Simulation summary

compound; theory; remark; activation barrier relative to the adsorbed reactant [eV]
the reaction CHCCCCH* → CHCCC* + CH* on Mo(110); optB88-vdW//rev-vdW-DF2; the same calculation in rev-vdW-DF2 missed its lab check; 0.51
the reaction cyclo[C(CH(CH2)2)CCHC(CH3)(O)CCH]* → cyclo[C(CH(CH)(CH2))CCHC(CH3)(O)CCH]* + H* on Ru(10-15); optB88-vdW//rev-vdW-DF2; the same calculation in rev-vdW-DF2 missed its lab check; 0.49